amorphous indium gallium zinc oxide with an atomic ratio of In:Ga:Zn = 1:3:6, Zn atom (bonded to 3 O and 1 H; to 4 O without the defect; 1.67 Å from the defect) at an O vacancy holding two H (charge 0; as two H on metals; the missing O was bonded to 4 Zn; nearest metals Zn at 1.8 Å, Zn at 2.1 Å, Zn at 2.4 Å, Zn at 2.8 Å and Ga at 3.4 Å) by HSE06 on r²SCAN geometries (remark: such values missed their lab check; a learned potential made the glass) → ⁶⁷Zn quadrupole coupling constant (C_Q) -10.5 MHz
non-crystalline Ga-Zn oxide of metal composition Ga:Zn = 1:2, Zn atom (neighbours O at 1.93, 2.00 and 2.01 Å; H at 1.59 Å; nearest metal Zn at 2.74 Å; 1.59 Å from the defect) at an O vacancy holding one H (charge -1; as H on metal; the missing O was bonded to 1 Ga and 3 Zn; nearest metals Ga at 1.7 Å, Zn at 1.9 Å, Zn at 2.1 Å, Zn at 2.3 Å and Ga at 3.5 Å) by r²SCAN (remark: such values missed their lab check; a learned potential made the glass; metals trap two of the electrons, and in HSE06 such forms are almost never as stable as charge +1) → ⁶⁷Zn quadrupole coupling constant (C_Q) -11.7 MHz, EFG tensor asymmetry 0.43
amorphous Ga-Zn oxide (Ga:Zn = 1:1), Zn atom (neighbours O at 1.96, 1.99 and 2.10 Å; H at 1.57 Å; nearest metal Zn at 2.59 Å; 1.57 Å from the defect) at interstitial H (charge -1; as H on metal; nearest metals Zn at 1.6 Å, Zn at 2.0 Å, Zn at 3.2 Å, Ga at 3.2 Å and Zn at 3.5 Å) by LAK on r²SCAN geometries (remark: such values missed their lab check; a learned potential made the glass; usually not the lowest form at this charge) → ⁶⁷Zn quadrupole coupling constant (C_Q) -32.1 MHz, EFG tensor asymmetry 0.89
non-crystalline In-Zn oxide of metal composition In:Zn = 1:5, Zn atom (bonded to 4 O; to 5 O without the defect; 2.95 Å from the defect) at interstitial H (charge -1; as H on metal; nearest metals Zn at 1.7 Å, In at 1.9 Å, In at 2.8 Å, Zn at 2.8 Å and Zn at 2.9 Å) by r²SCAN (remark: such values missed their lab check; a learned potential made the glass; usually not the lowest form at this charge) → ⁶⁷Zn quadrupole coupling constant (C_Q) 18.4 MHz, EFG tensor asymmetry 0.44